(11$\bar{2}$0)-oriented Co$_{3}$Mn$_{3}$Si$_{2}$ surface (R3m, no. 160), 7.9 Å film
functional: hybrid DFT (HSE06)
remark: doubtful: it includes the strain energy of another functional's geometry
surface energy: 1.72 J/m²

Fe6SiGe2 (P-62m), (10-10) surface, 5.6 Å film
functional: DFT (r2SCAN)
net moment: 1.68 μB per atom